{"compound": "amorphous Al2O3 with 7.2 F atoms/nm²", "system": "surface Al atom (bonded to 2 F and 2 O; 1.0 Å below the surface's top heavy atom)", "method": "HSE06 ΔSCF on r²SCAN+rVV10 geometries", "remark": "its lab check passed, but had no case like this; one small patch, and a learned potential made the glass; the surface is metastable, as it has a lower form; its calibration, in a metal, may not carry over", "core-level Al 2p3/2 binding energy (from the vacuum level, calibrated to one measured line) [eV]": 81.20}
{"compound": "clean (110) surface of RuAl", "system": "surface Al atom (bonded to 6 Ru and 4 Al, and to C of the adsorbate; level with the adsorbate-free surface's top heavy atom) beside intact adsorbed CH2, coverage 1.00 per nm²", "method": "r²SCAN ΔSCF on r²SCAN+rVV10 geometries", "remark": "its lab check passed, but had no case like this; its calibration, in a metal, may not carry over", "core-level Al 2p3/2 binding energy (from the Fermi level, calibrated to one measured line) [eV]": 72.23}